Calculated properties

## MgScS2 (space group R-3m)
HSE12s results
lowest optical phonon frequency at Γ (imaginary shown as negative): 204.7 cm-1

## tetragonal ZnNaK2F6 (space group I4/m)
DFT-r2SCAN results
remark: doubtful
formation enthalpy: -2.63 eV per atom

## monoclinic CrCu2Cs2Te4 (space group C2/m)
DFT-PBEsol results
DOS within ~0.2 eV of EF: 0.355 states/eV per atom
spin polarisation of the electronic states near the Fermi level: 17.46 %
maximum spin magnetic moment on a single atom: 3.047 μB

## MgNb3Ir2NiIn2 (space group Amm2)
DFT-HSE06 results
formation enthalpy: -0.34 eV per atom

## Pb2ZnO2Cl2 (space group C2/m)
r2SCAN+rVV10 results
effective mass of electrons: 0.45 m₀

## orthorhombic Mn2LaSiN (space group Cmcm), +1.5% uniaxial strain parallel to [100]
PET-OMat-S (machine-learned potential) results
average volume per atom: 14.8 Å³ per atom

## monoclinic Sn2PtTiS8 (space group P2/m)
r2SCAN+D3(BJ) results
average Pt-site bond length (6 nearest neighbors): 2.400 angstrom

## orthorhombic In5Cu8Ni (space group Amm2)
DFT-PBEsol results
average volume per atom: 14.7 Å³ per atom

## rhombohedral Ag2KAsCl6 (space group R-3)
DFT-PBEsol results
average volume per atom: 27.9 Å³ per atom

## hexagonal lutetium fluoride (space group P63/mmc)
WC results
hole conductivity effective mass (directional harmonic mean): 2.333 m₀

## trigonal ZnCo3Fe2 (space group P-3m1)
DFT-r2SCAN results
DOS within ~0.4 eV of EF: 0.537 states/eV per atom
spin polarisation of the electronic states near the Fermi level: -43.31 %
maximum spin magnetic moment on a single atom: 2.873 μB

## hexagonal Al4CoU (space group P-62m), +3% uniaxial strain parallel to [0001]
DFT-r2SCAN results
remark: doubtful
magnetic moment: 0.38 μB per atom

## tetragonal Al4Cu2PtCo (space group P4mm)
DFT-r2SCAN results
remark: doubtful: it relaxed to a cell whose proportions differ from the given one's by over 8%
average volume per atom: 13.0 Å³ per atom

## rhombohedral BiSr2I (space group R-3m)
DFT (LDA) results
effective mass of electrons: 0.33 m₀

## rhombohedral Sn3TiS8 (space group R-3m), +2% (11-20) biaxial strain
DFT-r2SCAN results
average volume per atom: 23.5 Å³ per atom

## hexagonal Ga5PtSc3 (space group P-62m)
DFT-PBEsol results
average volume per atom: 17.2 Å³ per atom